Computed values

crystal & space group & case & theory & calculated min. direct gap [eV] \\
\hline
GeBi2Te4 & - & sheet & PBEsol & 1.140 \\
Lu3In2N5 & C2/m & - & PBEsol & 1.532 \\